Simulation summary

We ran PBEsol+SOC on AlZr (space group P4/nmm) (fixed MgZr cell) and found that its theoretical band gap Eg is 0.0 eV. Experiment gives unstrained AlZr (Cmcm) a band gap of 0 eV (metallic, no gap).
We ran SCAN+rVV10 on AlHf4N2Zn (space group P-6m2) and found that its theoretical band gap Eg is 0.0 eV.
When ordered Na0.5Li0.5CoO2 (space group R-3m) (SL with (m, n) = (1, 1)) is calculated with r²SCAN (remark: doubtful: two programs disagree under PBEsol), the theoretical band gap Eg is 1.8 eV.
We ran HSE on C2GePb5 (space group R3m) and found that its theoretical band gap Eg is 0.0 eV.
We ran HSE06+D3 on F2O6P2Te (space group P-3) ((0001) in-plane biaxial strain of +0.5%) and found that its theoretical band gap Eg is 5.1 eV.
When Ba2ICl3 (space group Cm) is calculated with DFT-LDA, the theoretical band gap Eg is 4.0 eV.
We ran GW (G0W0@HSE06) on Br3Si (space group R-3) (P = 1 GPa) and found that its theoretical band gap Eg is 7.0 eV.
When CrMo4 (space group P-1) is calculated with GGA-PBEsol, the theoretical band gap Eg is 0.0 eV.
We ran DFT-LDA on Th3P4-type N4Zr3 (under biaxial strain of +2% in the (001) plane, other dimensions fixed) and found that its theoretical band gap Eg is 0.6 eV. In the lab, unstrained N4Zr3 (cubic Th3P4 type, I-43d) shows a band gap of 1.6 eV (direct; spectroscopy combined with theory, soft X-ray spectroscopy).
When ordered In0.2Al0.8P0.8Sb0.2 (space group R3m) (-3% uniaxial strain parallel to [11-20]) is calculated with DFT-LDA, the theoretical band gap Eg is 0.0 eV.
We ran HSE on Ba2CoFeMn2P4 (space group C222) and found that its theoretical band gap Eg is 0.0 eV.
When KBrF2 (space group P63/mmc) is calculated with M08-SO, the theoretical band gap Eg is 7.2 eV.
We ran GGA-PBEsol on AgO4PZn (space group I-4) and found that its theoretical band gap Eg is 1.8 eV.
When ordered LiCl0.5I0.5 (space group I-42d) ((001) in-plane biaxial strain of -1.5%) is calculated with PBE0, the theoretical band gap Eg is 6.3 eV.
When BeCN2 (space group I-4m2) (P = 2.5 GPa) is calculated with PBE0-1/3, the theoretical band gap Eg is 6.4 eV.
We ran PBEsol+SOC on In3LaLu2 (space group P4/mmm) and found that its theoretical band gap Eg is 0.0 eV.
We ran r²SCAN on Al3AsBi4In2 (space group R3m) and found that its theoretical band gap Eg is 0.0 eV.
We ran HSE on ordered In0.25Al0.5Ga0.25As0.5Sb0.5 (space group Pm) and found that its theoretical band gap Eg is 0.7 eV.
We ran HISS on SrAgZnGa (space group R3m) and found that its theoretical band gap Eg is 0.0 eV.
When HfInNY2 (space group P4/mmm) is calculated with GGA-PBEsol, the theoretical band gap Eg is 0.0 eV.
When Cd2MgO3SZn (space group Pm) is calculated with rMS-RPBEl, the theoretical band gap Eg is 0.8 eV.
When Cu2HgTiSSe3 (space group Cm) (+4.5% shear strain between [001] and [010]) is calculated with HISS+SOC, the theoretical band gap Eg is 1.4 eV.
We ran r2SCAN+D3(BJ) on ClF (space group P21/c) (P = 1.5 GPa) and found that its theoretical band gap Eg is 2.3 eV.
We ran r2SCAN+SOC on Al5AsBi2P2 (space group C2) and found that its theoretical band gap Eg is 1.1 eV.